Computed values

At the r²SCAN level, intermetallic CsPt3Pb (space group #63) shows a total magnetic moment per atom of 0.00 Bohr magnetons per atom.

According to r2SCAN+rVV10, potassium phosphide (space group #225) has a total magnetic moment per atom of 0.00 Bohr magnetons per atom.